{"compound": "ordered InTe₀.₅S₀.₅", "system": "sheet", "method": "LDA", "remark": "doubtful", "electron affinity χ [eV]": 4.42}
{"compound": "ordered LiZnAs₀.₅P₀.₅", "space_group": "P4̄m2, No. 115", "method": "LAK", "remark": "doubtful: it includes the strain energy of another functional's geometry", "E_mix (ref. LiZnP and LiZnAs, both F4̄3m) [meV atom⁻¹]": 3.578}